{"formula": "Mg₅Pd₆Pt", "sg": "No. 71", "xc": "r2SCAN", "N(E_F) [per eV per atom]": 0.26}
{"formula": "La₆Si₂AsI₃", "sg": "No. 12", "xc": "r2SCAN+rVV10", "N(E_F) [per eV per atom]": 0.47}
{"formula": "SrCuBiAs", "sg": "No. 129", "xc": "r2SCAN+rVV10", "N(E_F) [per eV per atom]": 0.50}
{"formula": "LaNi3Rh2", "sg": "Cmmm", "xc": "r2SCAN", "N(E_F) [per eV per atom]": 1.00}
{"formula": "Ca₂Pd₆SiB", "sg": "No. 166", "xc": "r2SCAN", "N(E_F) [per eV per atom]": 0.35}
{"formula": "Ni₂Pd₂Zn₃", "sg": "No. 166", "xc": "r2SCAN", "N(E_F) [per eV per atom]": 0.49}
{"formula": "Zr₂V₃W", "sg": "No. 166", "xc": "r2SCAN", "N(E_F) [per eV per atom]": 1.37}
{"formula": "LaCu₂Ga", "sg": "No. 194", "xc": "r2SCAN", "N(E_F) [per eV per atom]": 0.76}